Computed values

TiTe5 (Cmcm), sheet, 1 layer | rVV10 | ΔEf -0.19 eV per atom
CrPd4 (I4/m) | r2SCAN+rVV10 (remark: not the ground state; doubtful: it includes the strain energy of another functional's geometry) | ΔEf -0.10 eV per atom
Ba2SrIn2As4 (C2/m, no. 12) | r²SCAN | ΔEf -1.06 eV per atom
ScTiIr (Pnma, no. 62) | r2SCAN+SOC (remark: doubtful: it includes the strain energy of another functional's geometry) | ΔEf -0.87 eV per atom
CaMgAg5 (I-4m2, no. 119) | GGA-PBEsol | ΔEf -0.22 eV per atom
Ca3SiO4Br2 (P-1, no. 2) | GGA-PBEsol | ΔEf -2.88 eV per atom
Mg2YCu9 (R-3m, no. 166) | PET-OMat-S (machine-learned potential) | ΔEf -0.18 eV per atom
Pt2Ga2Al (P-3m1, no. 164) | GGA-PBEsol | ΔEf -0.74 eV per atom
Rh2AsBi (P21/c, no. 14) | WC (remark: doubtful: it includes the strain energy of another functional's geometry) | ΔEf -0.34 eV per atom
Ag3SiTe4 (I-42m, no. 121) | HSE (remark: doubtful: it includes the strain energy of another functional's geometry) | ΔEf -0.13 eV per atom
CdHg2ZnS4 (I-42m, no. 121) | SevenNet-0 (machine-learned potential) | ΔEf -0.41 eV per atom
Cu4Pd2AuSn (Amm2, no. 38) | PET-MAD-S 1.6 (machine-learned potential) | ΔEf -0.13 eV per atom
RbLiBr2 (Immm, no. 71) | r²SCAN | ΔEf -1.96 eV per atom
Rh3Zn2Sb (P-3m1) | WC (remark: doubtful: it includes the strain energy of another functional's geometry) | ΔEf -0.42 eV per atom
Pt5Se9Te (Cm, no. 8), nanosheet, thickness 1 layer | HSE06+D3(BJ) (remark: doubtful: it includes the strain energy of another functional's geometry) | ΔEf -0.25 eV per atom
Ba2HgPSb (P21/m, no. 11) | r²SCAN | ΔEf -1.03 eV per atom
ZrTi2PdSi4 (Pm, no. 6) | GGA-PBEsol | ΔEf -0.68 eV per atom
PtAg3HgCu3 (Pmmm) | HSE (remark: doubtful: it includes the strain energy of another functional's geometry) | ΔEf 0.02 eV per atom
ScInGaAlN4 (Pm) | GGA-PBEsol | ΔEf -0.89 eV per atom
Mn4Fe3NiGe4 (Imm2) | GGA-PBEsol | ΔEf -0.17 eV per atom
NiCuTe (P4/nmm, no. 129) | r2SCAN+rVV10 | ΔEf -0.07 eV per atom
K4Cu2SbBi (Amm2, no. 38) | PET-OMAD-S (machine-learned potential) | ΔEf -0.24 eV per atom
CaLa2As2 (P4/mbm, no. 127) | r²SCAN | ΔEf -1.45 eV per atom
Ti3Ga (Pmmn, no. 59) | optB88-vdW (remark: doubtful: it includes the strain energy of another functional's geometry) | ΔEf -0.30 eV per atom